First-principles data

H-terminated Si(111) (one H per surface Si) after addition of 5.2 HF per nm², recoil ejection of SiF3 from the surface, whole SiF3 group kicked along the outward surface normal, 1 Si–Si bond to the surface, group's Si atom 1.13 Å below the topmost atom, 1.15 nm² cell, 0 K / DFT-r2SCAN (remark: Bader's method divides the host's own bonds unreliably) / Bader charge of the kicked Si (before the kick): 2.08 e / mean Bader charge of the Si bonded to it (before the kick): 1.58 e